Crystal; Space group; Case; Method; Remark; Result
barium palladium copper silicide BaPdCuSi; #160; -; PET-MAD-S 1.6 (machine-learned potential); -; bulk modulus 62 GPa
intermetallic Ba3Y; #187; -; PBEsol; -; phonon-limited resistivity at 300 K 102 μΩ cm
PtZr3SSe7; #156; -; LDA; -; volume 22 Å³ per atom
ordered PtS0.5Se0.5; #115; -3% uniaxial deformation along [110], cell otherwise fixed; r2SCAN; -; computed band gap 0.5 eV
yttrium manganese ruthenium phosphide YMnRuP2; #119; -; MS0; -; density of states within about 0.4 eV of the Fermi level 0.545 states/eV per atom
TaNb2Mn; Immm; on the lattice of HfNb2Mn; HSE06; -; computed band gap 0.0 eV
ordered SnSe1.75S0.25; #160; -; PBEsol; -; formation energy -0.4 eV per atom
MgCdZn2Se2S2; #5; -; MACE-MPA-0 (machine-learned potential); without LO-TO splitting; highest zone-center phonon 316 cm⁻¹
1T-SnSe2; P-3m1; +4.5% shear strain between [11-20] and [1-100]; r2SCAN+D3(BJ); -; lowest optical phonon at the zone centre (negative if imaginary) 120.5 cm⁻¹
intermetallic SrBa2Zn2Ga2; #166; -; AM05; -; computed band gap 0.0 eV
lanthanum manganese zinc nitride La6MnZnN2; #139; +2.4% biaxial strain parallel to (110); TM; -; "density of states within about 0.2 eV of the Fermi level 0.937 states/eV per atom; spin polarisation near the Fermi level -3.63 %; largest spin moment on one atom 3.820 μB"
magnesium gold arsenide MgAuAs; #186; -; PET-MAD-S 1.6 (machine-learned potential); -; formation energy -0.4 eV per atom